Computed values

[GGA-PBEsol] GaIn₄As₃N₂ in Imm2, no. 44: ΔHf = -0.06 eV per atom
[HSE] Li₂TlAsI₆ in R3̄, no. 148: ΔHf = -0.82 eV per atom
[MACE-MPA-0 (machine-learned potential)] CeCuOS in P4/nmm, no. 129: ΔHf = -2.03 eV per atom
[HSE] LuTiGe in P4/nmm, no. 129: ΔHf = -0.76 eV per atom
[BEEF-vdW] NaAgTe in P4/nmm, no. 129: ΔHf = -0.55 eV per atom
[GGA-PBEsol] LaAlTe₂ in Pm, no. 6: ΔHf = -1.08 eV per atom
[GGA-PBEsol] K₂RbBiF₆ in R3, no. 146: ΔHf = -2.65 eV per atom
[PET-OMat-S (machine-learned potential)] VNi₂Al in Fm3̄m, no. 225: ΔHf = -0.39 eV per atom
[GGA-PBEsol] Mo₂GeN in P6₃/mmc, no. 194 (remark: doubtful: it relaxed to a cell whose proportions differ from the given one's by over 8%): ΔHf = -0.19 eV per atom
[r²SCAN] CsRbNa₂BrCl₃ in Cm, no. 8: ΔHf = -2.09 eV per atom
[r²SCAN] lithium aluminum disulfide in P3̄m1, no. 164: ΔHf = -1.43 eV per atom
[r²SCAN] ScFeO₃ in R3̄c, no. 167: ΔHf = -2.54 eV per atom
[DFT-LDA] Cs₂TaSI₅ in I4mm, no. 107: ΔHf = -1.35 eV per atom
[WC] Li₅Se in P6̄2m, no. 189 (remark: doubtful: it includes the strain energy of another functional's geometry): ΔHf = -0.46 eV per atom
[PET-OMat-S+D3(BJ) (machine-learned potential)] LaInSe₃ in Pnma, no. 62: ΔHf = -1.27 eV per atom
[GGA-PBEsol] CsLiZnO₂ in I4̄m2, no. 119: ΔHf = -1.56 eV per atom